Computed values

With PBEsol, we obtain for the point defect V<sub>Si</sub><sup>0</sup> (site 1 of 2) in SnSi<sub>6</sub>Ge<sub>7</sub> [R3] (calculated in a cell of 28 atoms) a calculated HOMO-LUMO energy gap ΔE<sub>HL</sub> of 0.000 eV.

With PBEsol, we obtain for the point defect Sb<sub>Se</sub> in CuBiSeO [P4/nmm] (substitution level 1/8) a calculated HOMO-LUMO energy gap ΔE<sub>HL</sub> of 0.000 eV.

Calculations on N substituting for S in MoSTe [P-3m1] (under -0.8% of biaxial strain in the (0001) plane (on the ordered crystal's own axes), 1 in 8) with HSE03 yield a calculated HOMO-LUMO energy gap ΔE<sub>HL</sub> of 0.000 eV.

Calculations on the point defect P<sub>Ga</sub><sup>0</sup> (site 2 of 6) in Al<sub>2</sub>Ga<sub>6</sub>P<sub>7</sub>As [P3m1] (calculated in a cell of 48 atoms) with r2SCAN yield a calculated HOMO-LUMO energy gap ΔE<sub>HL</sub> of 0.408 eV.

Calculations on AlGa<sub>2</sub>NAs<sub>2</sub> [Pm] with LDA yield a calculated HOMO-LUMO energy gap ΔE<sub>HL</sub> of 0.000 eV.

With LDA, we obtain for Al<sub>4</sub>GaAs<sub>4</sub>Sb [Cm] a calculated HOMO-LUMO energy gap ΔE<sub>HL</sub> of 0.098 eV.

Calculations on the point defect O<sub>N</sub> (next to 3 Ga and 1 In) in Al<sub>2</sub>Ga<sub>3</sub>InN<sub>6</sub> [P3m1] (substitution level 1/18) with PBEsol yield a calculated HOMO-LUMO energy gap ΔE<sub>HL</sub> of 0.000 eV and a calculated widest band gap in the vicinity of the Fermi level of 0.252 eV.

Calculations on the point defect S<sub>Sb</sub> in chalcopyrite-type SnZnSb<sub>2</sub> (substitution level 1/16) with LDA yield a calculated HOMO-LUMO energy gap ΔE<sub>HL</sub> of 0.000 eV.

With PBEsol, we obtain for the point defect Cd<sub>In</sub> (site 3 of 3) in GaIn<sub>3</sub>As<sub>4</sub> [R3m] (substitution level 1/12) a calculated HOMO-LUMO energy gap ΔE<sub>HL</sub> of 0.000 eV.

Calculations on a neutral Si vacancy (site 2 of 3) in GeSi5 [I-4m2] (30-atom cell) with PBE yield a calculated HOMO-LUMO energy gap ΔE<sub>HL</sub> of 0.000 eV.

With r2SCAN, we obtain for RhSb<sub>3</sub> [Im-3] a calculated HOMO-LUMO energy gap ΔE<sub>HL</sub> of 0.000 eV.

With PBE, we obtain for SnSi<sub>3</sub>Ge<sub>4</sub> [P1] a calculated HOMO-LUMO energy gap ΔE<sub>HL</sub> of 0.024 eV.

With HSE06@PBE, we obtain for a neutral Sb-on-Bi antisite (site 4 of 4) in Bi2SbTe3 [P3m1] (36-atom cell) a calculated HOMO-LUMO energy gap ΔE<sub>HL</sub> of 0.109 eV.

With HSEsol, we obtain for the point defect O<sub>Cl</sub> in PdK<sub>2</sub>Cl<sub>6</sub> [Fm-3m] (substitution level 1/24) a calculated HOMO-LUMO energy gap ΔE<sub>HL</sub> of 2.046 eV.

With PBEsol, we obtain for the point defect Sn<sub>Ga</sub> (site 2 of 3) in AlGa<sub>3</sub>S<sub>6</sub> [R3] (substitution level 1/9) a calculated HOMO-LUMO energy gap ΔE<sub>HL</sub> of 0.000 eV.

Calculations on the point defect Ga<sub>P</sub><sup>0</sup> (site 2 of 2) in Ga<sub>5</sub>P<sub>2</sub>As<sub>3</sub> [Cm] (calculated in a cell of 30 atoms) with LDA yield a calculated HOMO-LUMO energy gap ΔE<sub>HL</sub> of 0.000 eV.

Calculations on the point defect V<sub>Ge</sub><sup>0</sup> (next to 2 Ge and 2 Si) in Ge<sub>7</sub>Si<sub>5</sub> [P1] (calculated in a cell of 36 atoms) with GFN1-xTB (tight binding) yield a calculated HOMO-LUMO energy gap ΔE<sub>HL</sub> of 0.000 eV.

Calculations on the point defect Cd<sub>Ga</sub> in GaInN<sub>2</sub> [I-42d] (substitution level 1/8) with r2SCAN yield a calculated HOMO-LUMO energy gap ΔE<sub>HL</sub> of 0.000 eV.

Calculations on the point defect Ge<sub>Bi</sub> in In<sub>2</sub>Al<sub>2</sub>P<sub>3</sub>Bi [Pm] (substitution level 1/4) with HSE03 yield a calculated HOMO-LUMO energy gap ΔE<sub>HL</sub> of 0.000 eV.

With PBE, we obtain for S substituting for Cl (site 4 of 4) in Ba2Zr6BCl17 [I4/m] (1 in 17) a calculated HOMO-LUMO energy gap ΔE<sub>HL</sub> of 0.000 eV.

Calculations on the point defect In<sub>Ga</sub> in Ga<sub>2</sub>Th [I4<sub>1</sub>/amd] (biaxial ε<sub>∥</sub> = +1.6% on (001), 25% In) with HSE03 yield a calculated HOMO-LUMO energy gap ΔE<sub>HL</sub> of 0.000 eV.

Calculations on HgCdSe<sub>2</sub> [P-4m2] with WC yield a calculated HOMO-LUMO energy gap ΔE<sub>HL</sub> of 0.000 eV.

With HSE06, we obtain for BiNbLi<sub>2</sub>O<sub>6</sub> [R3] a calculated HOMO-LUMO energy gap ΔE<sub>HL</sub> of 2.913 eV.

With r2SCAN, we obtain for the point defect C<sub>N</sub> (site 2 of 4) in AlGa<sub>5</sub>N<sub>4</sub>As<sub>2</sub> [P3m1] (substitution level 1/12) a calculated HOMO-LUMO energy gap ΔE<sub>HL</sub> of 0.000 eV.